crystal  space group  system  method  remark  result  experiment
Pb2SnTiO6  P4mm  -  DFT (PBEsol)  -  enthalpy of formation -1.94 eV/atom  -
GeSnO2  P4mm  -  rev-vdW-DF2  -  cell volume per atom 16.0 Å³/atom  -
Au4Li  R-3m  -  DFT (PBE)  -  cell volume per atom 17.1 Å³/atom  -
GeSiC2  R3m  +1% biaxial strain in the (11-20) plane, other dimensions held  PBE0@PBE  -  calculated band gap Eg 2.82 eV  -
cubic SrTiO3  -  started as Pm-3m  rigid-ion Morse (force field)  -  incompressibility 169 GPa  bulk modulus = 178.7 GPa (perovskite, isothermal)
FeCo2Sn3  Cmmm  -  AM05  -  magnetic moment 0.26 Bohr magnetons per atom  -
Zn4S3O  Cm  +1.2% biaxial strain in the (010) plane  DFT (PBEsol)  -  harmonic mean of the directional hole effective masses 0.355 m0; strain energy per atom 2.156 meV/atom; mean in-plane stress (negative in compression) 1.732 GPa  -
MgCd2ZnS4  Pm  +2.4% biaxial strain in the (001) plane  DFT (PBEsol)  -  static dielectric constant ε0 9.0  -
LiPt  Pm-3m  -  WC  doubtful: it includes the strain energy of another functional's geometry  enthalpy of formation -0.41 eV/atom  -
MgSiAs2  P3m1  -  MACE-MPA-0 (machine-learned potential)  -  incompressibility 44 GPa  -
GeSe  P63mc  -  rVV10  -  enthalpy of formation -0.14 eV/atom  GeSe (Pnma): formation enthalpy = -50.3 kJ/mol (298.15 K)
Li2IrReO6  R3  +1% biaxial strain in the (0001) plane  DFT (PBEsol)  doubtful: the gap is so narrow that the bands may be crossed or inverted  calculated band gap Eg 0.11 eV  -
TiIr2PtSi4  Pm  -  DFT-LDA  doubtful: it includes the strain energy of another functional's geometry  enthalpy of formation -0.51 eV/atom  -
Al3PAs2  I-4m2  on the lattice of Ga3PAs2  DFT (PBEsol)  doubtful  effective mass of electrons 0.31 m0  -
Ti2AlSn  P63/mmc  -  PET-OMat-S (machine-learned potential)  -  enthalpy of formation -0.17 eV/atom  -
T2-MgAl2C2  P-3m1  -  revPBE+D3(BJ)  -  enthalpy of formation -0.16 eV/atom  -